Calculated properties

Al2O3 (space group R3m)
functional: DFT-PBE
lattice constant a: 3.035 Å
cell parameter along the c axis: 17.50 Å

GeSi7 (space group I-42m), neutral Ge vacancy, 32-atom cell, Ge-rich
functional: DFT-PBE
formation energy E_f: 3.39 eV

Ni3Al4 (space group C2/m), (001) face, 4.5 Å film
functional: DFT-PBEsol
electron work function: 4.51 eV

PdNiSi2 (space group Pmn21), (010) surface, 21.5 Å film
functional: DFT-r2SCAN
surface energy σ: 1.80 J/m2

Bi4Sb2Te6S3, 2D sheet
functional: vdW-DF-C09
remark: doubtful: it includes the strain energy of another functional's geometry
formation enthalpy: -0.18 eV per atom

Cu2TlTe2 (space group I4/mmm), neutral Cu-on-Tl antisite (CuTl), 25-atom cell
functional: DFT-PBEsol
average outward displacement of the defect's nearest neighbors: 0.014 Å
greatest distance moved by any host atom: 0.506 Å

Sc4AlRu3 (space group Im-3m)
functional: PET-OMat-S (machine-learned potential)
mean atomic volume: 17.1 Å³ per atom

Na3AlGeSe (space group Cc), neutral Se self-interstitial (Se_i), 24-atom cell, from the pure elements
functional: MS2
remark: doubtful: it includes the strain energy of another functional's geometry
formation energy E_f: -1.52 eV

InSbTe3 (space group R3m), 2D sheet, 1 layer
functional: SevenNet-l3i5 (machine-learned potential)
remark: doubtful: it includes the strain energy of another functional's geometry
formation enthalpy: -0.20 eV per atom

GeSiO4 (space group P-421m), (100) face, 4.4 Å film
functional: DFT (LDA)
remark: doubtful: it includes the strain energy of another functional's geometry
surface energy σ: 1.18 J/m2

CsCl-type NiAl, (110) face, 8.2 Å film
functional: PET-MAD-S 1.6 (machine-learned potential)
surface energy σ: 1.63 J/m2

Cu4OS (space group P-43m)
functional: PBE+U
effective mass of electrons: 0.48 m_0